Compound & Space group & System & Functional & Remark & Result \\
\hline
low quartz (SiO2) & - & Cu interstitial (Cu_i), charge +2, spin 1/2, about C1 symmetry, nucleus: O with 2 Si at 1.63 to 1.66 Å, 2.44 Å from the atom with the most spin & r²SCAN on HSE06 geometries & - & e²qQ/h for ¹⁷O -4.52 MHz; spin-up minus spin-down electron count in the atom's Voronoi cell 0.016 electrons \\
HfZrO4 & #7 & N interstitial (N_i), polar orthorhombic phase, Hf and Zr in alternate (001) planes, charge 0, spin 1/2, about C1 symmetry, nucleus: O with 2 Zr at 2.10 to 2.37 Å and 2 Hf at 2.13 to 2.21 Å, 2.64 Å from the atom with the most spin & r²SCAN on HSE06 geometries & - & e²qQ/h for ¹⁷O -1.07 MHz; spin-up minus spin-down electron count in the atom's Voronoi cell 0.018 electrons \\
monoclinic HfO2 & #14 & substitutional Cr impurity at the Hf site (CrHf), charge -2, spin 2, about C1 symmetry, nucleus: O with 3 Hf at 2.06 to 2.15 Å, 2.71 Å from the atom with the most spin & PBEsol on HSE06 geometries & the sign means little, as η is near 1 & e²qQ/h for ¹⁷O -0.74 MHz \\
monoclinic ZrO2 & P21/c & Sb on Zr's site, charge 0, spin 1/2, about C1 symmetry, nucleus: O with 3 Zr at 2.11 to 2.22 Å, 2.55 Å from the atom with the most spin & r²SCAN on HSE06 geometries & this charge is never the stable one; the sign means little, as η is near 1 & e²qQ/h for ¹⁷O 0.64 MHz \\
α-Al2O3 & R-3c & interstitial H next to interstitial H, charge +1, spin 1/2, about C1 symmetry, nucleus: O with 4 Al at 1.86 to 2.00 Å and 2 H at 1.99 to 2.12 Å, 2.12 Å from the atom with the most spin & r²SCAN on HSE06 geometries & this charge is never the stable one & e²qQ/h for ¹⁷O 2.01 MHz; spin-up minus spin-down electron count in the atom's Voronoi cell 0.053 electrons \\
wurtzite ZnO & - & substitutional As impurity at the O site (AsO), charge 0, spin 1/2, about Cs symmetry, nucleus: O with 4 Zn at 1.96 to 1.98 Å, 3.32 Å from the atom with the most spin, mean of 2 alike & r²SCAN on HSE06 geometries & - & e²qQ/h for ¹⁷O -0.94 MHz; spin-up minus spin-down electron count in the atom's Voronoi cell 0.032 electrons \\
InGaZnO4 & P2/m & interstitial Ga, Ga and Zn ordered in rows, charge +2, spin 1/2, about Cs symmetry, nucleus: O with 1 Ga at 1.91 Å, 1 Zn at 2.08 Å and 2 In at 2.22 Å, 2.96 Å from the atom with the most spin, mean of 2 alike & r²SCAN on HSE06 geometries & this charge is never the stable one & e²qQ/h for ¹⁷O -2.61 MHz; spin-up minus spin-down electron count in the atom's Voronoi cell 0.079 electrons \\
monoclinic Ga2O3 & - & Ga vacancy (VGa), charge -1, spin 1, on the Ga site with 4 O at a mean 1.84 Å, about C2h symmetry, nucleus: O with 2 Ga at 1.97 to 1.98 Å, with the most spin, mean of 2 alike & r²SCAN on HSE06 geometries & - & e²qQ/h for ¹⁷O -13.8 MHz; spin-up minus spin-down electron count in the atom's Voronoi cell 0.887 electrons \\